Simulation summary

Task: estimate the DFT (r2SCAN) result for the (0 0 1) face of LaV3O9 (P21/m).
Answer: ionization energy 7.79 eV